DFT results

Formula	Symmetry	Method	Magnetic moment [Bohr magnetons per atom]
ZnPd2Zr	#194	r²SCAN	0.00
USc6O12	#148	r²SCAN	0.00